Simulation summary

We ran PBEsol on the band of the rock of CH3 bonded to C (mixed with the C-O stretch of O bonded to Al and C; the 2nd highest in wavenumber of 3 such; one mode per cell) at the reacting site after the step O-SiMe3* + AlMe2(OiPr) → O-AlMe(OiPr)* + SiMe4 (earlier: SiMe3(NMe2) binds at O-H and loses NMe2 as HNMe2) on SiO2(101) (α-cristobalite, 4.9 single silanols/nm²) (cell area 1.6 nm²) (remark: not checked against measurements; the product may have lower forms; rough, from few k-points) and found that its in-plane IR intensity per cell (x + y) is 20 km/mol.